DFT results

crystal & space group & theory & remark & incompressibility [GPa] \\
\hline
MoPd$_5$ & Cmmm, no. 65 & PBEsol & - & 221 \\
Mo$_3$Cu$_2$Al$_3$ & P3m1, no. 156 & PET-OMat-S (machine-learned potential) & - & 138 \\
Li2ZnSnTe4 & I-42m & PBEsol & - & 29 \\
CdZn$_3$Sn$_2$O$_8$ & R-3m, no. 166 & PBEsol & - & 159 \\
LuTiSbO$_6$ & P312, no. 149 & SevenNet-0 (machine-learned potential) & - & 149 \\
K$_5$AuI$_4$ & I4/mmm, no. 139 & PET-MAD-S 1.6+D3(BJ) (machine-learned potential) & - & 13 \\
K$_2$ScH$_5$ & P4/mmm, no. 123 & SevenNet-0 (machine-learned potential) & - & 14 \\
Sc2CuAg & P4/mmm & PBEsol & - & 94 \\
MgHgSi$_2$P$_4$ & I-4, no. 82 & PET-MAD-S 1.6+D3(BJ) (machine-learned potential) & - & 80 \\
LiLa$_2$RuO$_6$ & C2/m, no. 12 & HSEsol & not the ground state & 124 \\
Ca$_4$ZnIn & P4/mmm, no. 123 & PET-MAD-S 1.6 (machine-learned potential) & - & 25 \\
CaHf$_2$Pt$_2$ & I4/mmm, no. 139 & PET-OMat-S (machine-learned potential) & - & 107 \\